With ωB97M-V//ωB97X-D3(BJ), we obtain for the dissociation of Zr(O)H⁻ into ZrH⁻ and O in the gas phase (remark: not checked against measurements) a dissociation energy at 0 K of 8.29 eV.

Calculations on vanadium substituting for Hf in monoclinic hafnium oxide (net magnetization 1 μB (q = 0), 2 μB (q = -1)) with DD-r²SCAN (remark: the host also self-traps holes; such values missed their lab check) yield an emission width at 0 K (hole capture at charge -1) of 0.53 eV.

Calculations on Mo(NH)Br(ad) → Mo(NH)(ad) + Br(ad) on β-Mo2N(001) (Mo/N-terminated) with optB88-vdW//rev-vdW-DF2 (remark: the same calculation in rev-vdW-DF2 missed its lab check; the saddle has no imaginary mode on a rigid slab; the program warned about an electronic state) yield an activation barrier from the adsorbed reactant of 0.74 eV.

Calculations on the reaction N-H* + HfCp(NMe2)3 → N-Hf(C5H5)(NMe2)2* + HNMe2 (HfCp(NMe2)3 = (cyclopentadienyl)tris(dimethylamido)hafnium) on amorphous Si2N2O with 1.7 NH2, 3.4 OH and 3.4 NH per nm² (1.18 nm² cell, gas at 10 Pa) with transition-state theory on optB88-vdW//r²SCAN+rVV10 (remark: r2SCAN+rVV10 missed its lab check on sticking probabilities; a lower path may exist; its edge-sharing tetrahedra may be unusually reactive; one patch of a glass that a learned potential made; the slab has a lower form; with estimated vibrations) yield a log10 of the rate constant of the reaction from the adsorbed state in s⁻¹ (250 °C) of 7.1.

With rev-vdW-DF2, we obtain for ZnCl2(ads) → ZnCl(ads) + Cl(ads) on the Co(0001) surface (remark: this method missed its lab check; the saddle is mainly another motion than the bond's breaking; further bonds break past the saddle) an activation barrier from the adsorbed reactant of 0.02 eV and an energy of the transition state relative to the gas-phase reactant of -1.53 eV.

With B2GP-PLYP-D3(BJ)//ωB97X-D3(BJ), we obtain for SiHCl⁻ formation by electron attachment to gas-phase SiHFCl with loss of a neutral fluorine atom (remark: not checked against measurements) a thermochemical threshold energy at 0 K of 4.03 eV.

With r²SCAN+rVV10//rev-vdW-DF2, we obtain for CH3NCH adsorbed on the W (110) facet (remark: the same calculation in rev-vdW-DF2 missed its lab check) a formation energy (against CH4(g), NH3(g) and H2(g)) of 0.30 eV.

With r²SCAN+rVV10//rev-vdW-DF2, we obtain for SiClOC(CH3)(CHC(CH3)(O))* → acac* + SiCl* on Ni/Si-terminated NiSi(111) (acac: acetylacetonate) (remark: the same calculation in rev-vdW-DF2 missed its lab check; the barrier may be too low, as DFT didn't follow the whole path) an activation barrier from the adsorbed reactant of 0.69 eV.

With RPBE, we obtain for a Si DB with three O nearest neighbours near the Si(001)/SiO2 interface (model #2) (2.6 Å into the amorphous SiO2 from interface 1, total charge 0, reaction: Si• + NH3 → Si-NH2 + H) (remark: one path at one site in one model; the released atom ends up bonded, not free; an end point may not be fully relaxed; a higher saddle may be missing; more than one step, with one saddle converged; not checked against measurements) a forward barrier of 0.72 eV.

With r2SCAN, we obtain for the H-H pair (H_i–H_i) in 2H-molybdenum disulfide (2H polytype, at the measured lattice, charge 0, atom: S with 3 Mo at 2.38 to 2.40 Å, 2.2 Å from the defect) a Bader charge of S (ground state) of -0.63 e and a change in the Bader charge of S (from the perfect crystal) of -0.01 e.

With r²SCAN ΔSCF on r²SCAN+rVV10 geometries, we obtain for an F atom (bonded to P of the surface) of reacted XeF2 (split into Xe (with no bond to the surface), F (on P) and F (on In)) on bare, unpassivated (110) InP (surface coverage 0.68 nm⁻²) (remark: not checked against measurements; other products may be lower) a core-level F 1s binding-energy shift (relative to F bonded to Xe in gaseous XeF2) of -0.54 eV, an initial-state part of the F 1s shift (relative to F bonded to Xe in gaseous XeF2) of 1.07 eV and a final-state (screening) part of the F 1s shift (relative to F bonded to Xe in gaseous XeF2) of -1.61 eV.

With r2SCAN, we obtain for hafnium silicate (space group I4_1/amd) a top of the phonon bands (180-site supercell, without LO-TO splitting) of 1117 cm-1.